Calculated properties

monoclinic copper germanium sulfide was studied in GGA-PBEsol (remark: doubtful: it relaxed to a cell whose proportions differ from the given one's by over 8%), where its volume equals 18 Å^3/atom. Hf2NiFeO6 (R3) was studied in r²SCAN, where its volume equals 11 Å^3/atom. Within GGA-PBEsol, B2 RuTa is found to have a reflectance at 589 nm of 48.89 %, an index of refraction at 589 nm of 4.250, a k (589 nm) of 2.387 and an index of refraction at 193 nm of 1.419. AgCrHf2 (P4/mmm) was studied in GGA-PBEsol, where its calculated Eg equals 0.0 eV.